{"formula": "Ti4SnPN2", "sg": "P-6m2", "case": "(11-20) surface, 4.7 Å film", "xc": "HSE06", "theoretical energy band gap [eV]": 0.00}
{"formula": "Ga6NiLa2", "sg": "Fm-3m", "xc": "HSE06", "theoretical energy band gap [eV]": 0.00}
{"formula": "Na2CN2", "sg": "C2/m", "xc": "sX-LDA", "theoretical energy band gap [eV]": 3.43}
{"formula": "YAsO(100) surface", "sg": "Imm2", "case": "3.9-Å-thick slab", "xc": "SG4", "theoretical energy band gap [eV]": 0.37}
{"formula": "Hf3Se2", "sg": "I4/mmm", "case": "2D form, 3 ML", "xc": "HSE03", "theoretical energy band gap [eV]": 0.00}
{"formula": "AgW6(10-10) surface", "sg": "R-3", "case": "3.4-Å-thick slab", "xc": "HSE06", "theoretical energy band gap [eV]": 0.00}
{"formula": "Ag5Cu4", "sg": "Fmm2", "case": "(010) surface, 11.8 Å film", "xc": "HSE12", "theoretical energy band gap [eV]": 0.00}
{"formula": "ordered Mg0.5Cd0.5Te(010) surface", "sg": "C2/m", "case": "4.2-Å-thick slab", "xc": "PBEsol", "theoretical energy band gap [eV]": 1.01}
{"formula": "MgSeO4", "sg": "I-4", "case": "(100) surface, 10.8 Å film", "xc": "N12-SX", "theoretical energy band gap [eV]": 5.53}
{"formula": "ZnHf2C", "sg": "R-3m", "xc": "HSE06", "theoretical energy band gap [eV]": 0.00}
{"formula": "SrS3 (strontium trisulfide)", "sg": "Aea2", "case": "(100) face, 16.9-Å-thick slab", "xc": "r2SCAN", "theoretical energy band gap [eV]": 1.37}
{"formula": "Sn2Cu4Sr(101) surface", "sg": "I4/mcm", "case": "5.6-Å-thick slab", "xc": "PBEsol", "theoretical energy band gap [eV]": 0.00}
{"formula": "PdPtFe2(110) surface", "sg": "P4/mmm", "case": "9.5-Å-thick slab", "xc": "HISS", "theoretical energy band gap [eV]": 0.00}
{"formula": "InPdHf(10-10) surface", "sg": "P-62m", "case": "13.1-Å-thick slab", "xc": "LDA", "theoretical energy band gap [eV]": 0.00}
{"formula": "Pt5MoV4(110) surface", "sg": "P4/mmm", "case": "7.6-Å-thick slab", "xc": "HSEsol", "theoretical energy band gap [eV]": 0.00}
{"formula": "Bi3AsSe2(010) surface", "sg": "C2/c", "case": "20.7-Å-thick slab", "xc": "HSE06", "theoretical energy band gap [eV]": 0.00}